First-principles data

LAK predicts that Zr₃Hf₂O₁₀ [I4/mmm, no. 139] (remark: doubtful: it includes the strain energy of another functional's geometry) has an energy of formation of -3.79 eV per atom.